DFT results

Calculations on the reaction SnCl2(g) → SnCl2* (addition to dangling bonds; the Sn atom bridges the two sites) at two bonded surface atoms (bare Si and bare Si) on otherwise H-passivated Si(110) surface (periodic surface cell, 1.25 nm²) with HSE06-D3(BJ)//r2SCAN+rVV10 with a CCSD(T) cluster correction (remark: not checked against measurements; one of the step's bonds has already formed) yield a reactant adsorption energy (negative if bound) of -0.99 eV.